compound & symmetry & case & theory & remark & result \\
\hline
SiC & P63mc & Cr on Si's site at the threading edge (a-type) dislocation, 4H polytype, Burgers vector 1/3⟨11-20⟩, line along [0001], glide plane (1-100), lowest core structure found, one defect per 10.1 Å of line & HSE06 on r²SCAN geometries & the same calculation in r2SCAN missed its lab check in Si; may not be converged with the cell's size; a better reconstructed core would probably bind less & binding energy to the dislocation (positive if they attract, Fermi level at mid-gap, charge -1 at the core and 0 in the bulk) 2.52 eV; binding energy to the dislocation (positive if they attract, charge 0) 2.21 eV; binding energy to the dislocation (positive if they attract, charge -1) 3.29 eV \\
aqueous Si(OH)$_2$F-OSi(OH)$_3$ + H$_2$F$_3$⁻ reaction (Si–O cleavage, SiO$_2$ cluster model) & - & 3 added explicit waters, c(etchant) = 1 mol/L, along the associative path & PBE0-D3(BJ)/SMD//B3LYP-D4 & this method missed its lab check & Gibbs energy barrier at 25 °C (largest rise from the reactants or any minimum reached first) 38.2 kJ/mol; log10 of the Eyring rate per bond in s⁻¹ (25 °C, 1 mol/L of etchant) 6.1 \\
luzonite Ga$_3$AlAs$_4$ & P$\bar{4}$3m & Y substituting for Ga, ordered alloy, at the chemical-potential limit that minimizes the defect formation energy, μ_Y = -2.73 eV and μ_Ga = 0 eV referenced to the elements & r²SCAN with HSE06 band edges & the defect may not keep this charge in a larger cell; not checked against measurements & formation energy with Fermi level at valence band top (charge +1) 2.81 eV; formation energy with Fermi level at valence band top (charge -1) 4.58 eV \\
homoepitaxial Ir adatom on fcc Ir(210) & - & bulk-truncated surface & r2SCAN & not checked against measurements; this ideal face wouldn't be stable in equilibrium & Vineyard attempt frequency (along [001]) 19 THz; magnitude of the saddle's imaginary frequency (along [001]) 1.0 THz \\
oxygen-vacancy–fluorine complex near the interface of an amorphous La$_2$O$_3$ film on amorphous SiO$_2$ & - & 0.3 Å into the a-SiO$_2$ from interface 1 & TASK & one site in one model; a metastable level in HSE06; the glass itself may hold the carrier; the same calculation in HSE06 missed its lab check & transition level above valence band of amorphous La2O3 (+1/0) 4.07 eV \\
polar o-Hf$_{0.5}$Zr$_{0.5}$O$_2$ with 3.12% of the cations replaced by Be and 1.56% of the O sites left vacant as compensation & - & (001) film, 0% biaxial strain, one Zr$_{16}$Hf$_{15}$BeO$_{63}$ SQS, lowest-barrier unconstrained switching path found, 32 f.u. & HSE06 on r²SCAN+rVV10 geometries & not checked against measurements & switching barrier 29.0 meV per formula unit \\
hydroxylated monoclinic HfO2(-111), with 2.3 terminal OH and 2.3 bridging OH per nm² & - & reaction O-H* + BH3 → O-BH2* + H2 (first ligand exchange), 1.31 nm² cell & transition-state theory on HSE06-D3(BJ)//r²SCAN+rVV10 & r2SCAN+rVV10 missed its lab check on barriers; other bonds change too & log10 of the rate constant of crossing the barrier in s⁻¹ (from the adsorbed state, 100 °C) 3.1; log10 of the rate constant of crossing the barrier in s⁻¹ (from the adsorbed state, 200 °C) 5.4; log10 of the rate constant of crossing the barrier in s⁻¹ (from the adsorbed state, 300 °C) 6.9; log10 of the rate constant of crossing the barrier in s⁻¹ (from the adsorbed state, 400 °C) 8.0 \\
bixbyite In2O3 & Ia-3 & N on O's site next to N on O's site, charge +2, spin 1, about C2 symmetry, nucleus: O with 4 In at 2.13 to 2.25 Å, 3.5 Å from the atom with the most spin, mean of 2 alike & DD-PBE0 on HSE06 geometries & - & isotropic ¹⁷O hyperfine coupling a -2.39 MHz; axial ¹⁷O hyperfine coupling b (A∥ = a + 2b) -0.97 MHz; quadrupole coupling eQVzz/h of ¹⁷O 1.77 MHz; net spin on the atom (in its Voronoi cell) 0.011 electrons \\
α-cristobalite SiO$_2$(101) surface with 4.9 single silanol groups per nm² & - & Fe atom (in C5H5FeO3; bonded to 3 C, and to 2 O of the surface) of the adsorbed product of the step O-Fe(C5H5)* + O3 → O-Fe(C5H5O3)* (earlier: FeCp2 binds at O-H and loses Cp as CpH), adsorbed at a surface density of 0.61 × 10¹⁴ per cm² & r²SCAN on r²SCAN+rVV10 geometries & the product may have lower forms; less sure, as electrons probably drifted into a level that the hole pulls down & Bader charge of Fe (with the core hole, counting its charge) 1.15 e; local spin moment of Fe (with the core hole) 1.88 μB; adsorbate's gain of Bader electrons with the core hole (which overstates the charge transfer) 0.26 \\
SiH$_2$Cl$_2$ adsorption on the bare tetragonal-phase SrTiO$_3$(001) slab, SrO termination & - & coverage 0.83 × 10¹⁴ cm⁻², molecular state & RPBE-D3//r²SCAN+rVV10 & not checked against measurements; the real surface's reconstruction is left out; a bond of the surface opens & adsorption energy (negative if bound) -2.90 eV \\
alpha-Al2O3 & R-3c & vanadium (V, which isn't a vacancy) on Al's site, charge -1, spin 3/2, about C3 symmetry, nucleus: Al with 6 O at 1.88 to 1.96 Å, 2.63 Å from the atom with the most spin & PBEsol on HSE06 geometries & - & quadrupole coupling eQVzz/h of ²⁷Al 1.32 MHz; net spin on the atom (in its Voronoi cell) 0.009 electrons \\
freestanding ZrO$_2$ membrane with ($\bar{1}$11) faces and 6 cation layers, derived from the monoclinic P21/c polymorph & - & 2 H$_2$O on each face, 1 Sr_Zr + 1 V_O per 44 Å² cell, dopants in the surface cation layer & one-shot HSE06 on r²SCAN+rVV10 orbitals and geometries & not checked against measurements; includes a lasting rearrangement of the host & solution energy (taking up rock-salt SrO and giving off monoclinic ZrO2) -0.581 eV per Sr \\
aqueous-phase Si–N bond cleavage of Si(OSiH$_3$)(NH$_2$)$_2$–NHSiH$_3$ (silicon oxynitride cluster) by OH⁻ in the presence of N(CH$_3$)$_4$⁺ & - & 3 more waters included explicitly, 1 mol dm⁻³ etchant with its components already associated, proceeds associatively & ωB97M-V/SMD//B3LYP-D4 & this method missed its lab check & electronic energy of the reactant complex relative to the separated reactants -47.4 kJ/mol; electronic energy of the first transition state relative to the separated reactants (Si-O forms) -19.3 kJ/mol; electronic energy of the first intermediate relative to the separated reactants (adduct) -76.4 kJ/mol; electronic energy of the second transition state relative to the separated reactants (H transfer) -31.9 kJ/mol; electronic energy of the second intermediate relative to the separated reactants (adduct) -44.0 kJ/mol; electronic energy of the third transition state relative to the separated reactants (Si-N breaks) -33.0 kJ/mol \\
alpha-gallia & - & interstitial F atom, net charge -1 e & HSE06 & - & on-site force constant of F (softest direction) 9.5 eV/Å²; on-site force constant of F (intermediate direction) 9.5 eV/Å²; on-site force constant of F (stiffest direction) 25.8 eV/Å² \\
wurtzite BeO & P63mc & F on O's site next to interstitial H, charge -2, Cs symmetry & r2SCAN & - & mean distance from H to 2 Be neighbours (for the defect's H, 104-site cell, one k-point) 1.406 Å; bond length F-Be (the shortest at the defect, 104-site cell, one k-point) 1.461 Å; net spin moment 0 μB \\
outward migration of fluorine at Cu(100) & - & F coverage 1.7 nm⁻², outward, lowest-energy site at 2.15–4.3 Å depth → lowest-energy surface site & BEEF-vdW + harmonic transition-state theory on rescaled rev-vdW-DF2 geometries and vibrations & not checked against measurements; a lower route may have been missed; the saddle leads to a state with a displaced host atom & log10 of the rate constant in s⁻¹ (200 °C) 12.8; log10 of the rate constant in s⁻¹ (300 °C) 12.8; log10 of the rate constant in s⁻¹ (400 °C) 12.9 \\
amorphous GaZnO_x (Ga/Zn = 5/1) & - & O atom (bonded to 3 Ga; 3.79 Å from the defect) at interstitial H (charge +1; as a hydroxyl; nearest metals Ga at 2.4 Å, Ga at 2.4 Å, Ga at 2.6 Å, Zn at 2.7 Å and Zn at 3.1 Å) & HSE06 on r²SCAN geometries & such values missed their lab check; a learned potential made the glass & quadrupole coupling C_Q of ¹⁷O 4.36 MHz \\
GaAlAs2 (P-4m2) with Be on 6.25% of the Ga sites (6.8×10²⁰ cm⁻³) & - & ordered alloy, periodic array of neutral dopants, at the undoped r2SCAN lattice, no spin-orbit coupling & LAK on r²SCAN geometries & not checked against measurements & Fermi level below the valence band edge (undoped host with as many holes in jellium) 0.185 eV \\
wurtzite GaN co-doped with Li (12.5% of cation sites) and Zr (25% of cation sites) & - & σ = 0, Ga$_{30}$Zr$_{12}$Li$_6$N$_{48}$ SQS (one configuration), homogeneous P reversal, wurtzite → h-BN-like → inverted wurtzite & LDA & not checked against measurements & switching barrier 132.5 meV per formula unit; energy of the reversed state relative to the start, with the dopants left in place -0.6 meV per formula unit; spontaneous polarization (half the charge switched along c) 107.8 μC/cm² \\
reaction SiH3CH3* → CH3* + SiH3* on Co/Si-terminated CoSi(100) precovered with 3.2 Me-amd per nm² & - & 1.56 nm² cell, Me-amd: N,N'-dimethylacetamidinate & optB88-vdW//rev-vdW-DF2 & the same calculation in rev-vdW-DF2 missed its lab check on clean surfaces' barriers; it may split as it lands; the layer has a lower arrangement that the search missed & activation barrier from the adsorbed reactant 1.42 eV \\
amorphous In-Ga oxide (In:Ga = 1:1) & - & Ga atom (bonded to 5 O; 3.43 Å from the defect) at interstitial H (charge -1; as a hydroxyl; nearest metals Ga at 2.4 Å, In at 2.5 Å, In at 2.6 Å, Ga at 3.1 Å and In at 3.2 Å) & HSE06 on r²SCAN geometries & such values missed their lab check; a learned potential made the glass; metals trap two of the electrons, and in HSE06 such forms are almost never as stable as charge +1; includes a lasting rearrangement of the glass & quadrupole coupling C_Q of ⁷¹Ga 7.8 MHz \\
β-Si3N4(0001) with 6.0 NH2 and 6.0 NH per nm² & - & band of the scissor of NH2 bonded to Hf and Si (mixed with the scissor of NH2 bonded to Hf; scissor of NH2 bonded to Si; 2 modes per cell) at the reacting site after the step N-HfCl(NH2)2* + NH3 → N-Hf(NH2)3* + HCl (earlier: HfCl4 binds at N-H and loses Cl as HCl, then NH3 replaces the grafted group's Cl with NH2, releasing HCl (twice)), 1.5 nm² cell & r²SCAN+rVV10 & such values missed their lab check in r2SCAN+rVV10; the product may have lower forms & harmonic wavenumber of the band's lowest mode 1564 cm-1; harmonic wavenumber of the band's highest mode 1595 cm-1 \\
extra germanium atom in amorphous hydrogenated silicon carbide (a-SiC:H) with H content of 42% & - & charge state q = 0, lowest-energy site per supercell, averaged over supercells & r2SCAN & the glass is a bond-switching model & net spin moment 0.0 μB \\
H-free a-SiO_xC_y with 9 at.% C (cell composition Si$_{42}$C$_{10}$O$_{64}$) & - & reaction Si-O + CH3OH → Si-OCH3 + H-O of one molecule with one Si-O bond, reactant complex at a single typical site: bond length 1.66 Å, Si under attack with 3 O and 1 C neighbors, departing O with 2 Si neighbors and a bond angle of 129° & r²SCAN+rVV10 & the glass is a bond-switching model & distance from the attacked Si to the leaving O 1.65 Å; distance from the attacked Si to the molecule's O 4.28 Å; distance from the molecule's O to the transferred H 0.97 Å; distance from the leaving O to the transferred H 3.49 Å \\